Si₄SnGe₃ (Pm) by GFN1-xTB (tight binding) => volume 23.9 Å³/atom
Ni₃Sn₂Sb₂(110) surface (C2/m), 7.7 Å thin film by PBE => work function 4.40 eV
C15 TaCo₂, Zr_Ta center, sublattice concentration 1/8 by rSCAN (remark: doubtful: it includes the strain energy of another functional's geometry) => substitution energy -0.10 eV
Pb2SnI6 (P-3m1), neutral Sn vacancy, 36-atom cell by r2SCANh (remark: doubtful) => net spin moment of the cell 2 μB
ScGa₂Al₃N₆(010) surface (C2/m), 13.4 Å thin film by RPBE (remark: doubtful: it includes the strain energy of another functional's geometry) => surface energy 2.51 J/m2
Ti3Al (P63/mmc), Ga substituting for Al, 1 in 6 by SevenNet-l3i5 (machine-learned potential) => substitution energy -0.15 eV
Na₄Ta₃SbO₁₂ (P-1) by SevenNet-0 (machine-learned potential) => shear modulus (Hill average) 88.53 GPa, Young's modulus (Hill average) 213.2 GPa, highest zone-centre vibration of the computed cell 904.4 cm⁻¹, energy of mixing from NaTaO3 and NaSbO3 in the Pnma structure -9.088 meV/atom, Poisson's ratio (Hill average) 0.204, longitudinal speed of sound in a polycrystal 6.033 km/s
AlB₅N₆ (P31m) by PBE => lattice constant a 4.615 Å, lattice constant c 4.326 Å
LiCaN (Pnma), (010) surface, 7.3 Å film by MACE-MPA-0 (machine-learned potential) => surface energy 0.97 J/m2
Ni₆GeSi (P4/mmm), neutral Ge_Ni center (next to 8 Ni and 4 Si), 32-atom supercell, referenced to the pure elements by SevenNet-l3i5 (machine-learned potential) => formation energy 0.57 eV
SnGeH, sheet, H → Cl in the outermost H layer by PBEsol (remark: doubtful: the k-points may have missed a band edge, or a crossing of bands) => ionization potential 6.29 eV
HfZr₂CN₂ (Fmm2) by PBEsol (remark: doubtful: the k-mesh, or the interpolation on it, may be too coarse) => density of states within about 0.4 eV of the Fermi level 0.245 states/eV per atom
Ga₂AlSbAs₂(11-20) surface (P3m1), 8.3 Å thin film by PBE+D3 (remark: doubtful: it includes the strain energy of another functional's geometry) => surface energy 0.67 J/m2
high-temperature clinoenstatite (MgSiO₃) (C2/c), (001) surface, 5.0 Å thin film by PET-OMat-S (machine-learned potential) => surface energy 1.03 J/m2
W₃MoS₈ (Cm), sheet, 1 layer thick by PBE+D3(BJ) => mean distance to the nearest neighbour 2.408 Å, height between the outermost atoms 3.148 Å, lattice constant a 6.316 Å
OsCrSb3As (Pm) by r²SCAN => density of states within about 0.4 eV of the Fermi level 0.245 states/eV per atom, spin polarisation near the Fermi level -57.49 %, largest spin moment on one atom 2.285 μB
MoSeTe (P-3m1), sheet, 3-layer-thick film by PBE => calculated band gap 0.52 eV
Ni₂GeSi(010) surface (P2₁/m), 8.4 Å thin film by PBE => density of states within about 0.2 eV of the Fermi level 0.449 states/eV per atom
SiSeS (Pban), Br substituting for Se, 1 in 16 by PBE+D3(BJ) => net spin moment of the cell 1 μB, largest spin moment on one atom 0.223 μB
Cd₂HgZnTe₄ (P3m1) by r²SCAN => lattice constant a 4.552 Å, lattice constant c 15.00 Å
Na₃LiNb₄N₈ (R-3m) by PBEsol => electron effective mass 0.59 m_e
HfZr₂TiO₈ (Cmmm) by r²SCAN => lattice constant a 6.757 Å, lattice constant b 6.790 Å, lattice constant c 6.352 Å
HfSnS₄ (C2/m), sheet, 3-layer-thick film by LDA (remark: doubtful) => work function 6.70 eV
InN(10-10) surface, 9.2 Å thin film by r²SCAN => surface energy 1.42 J/m2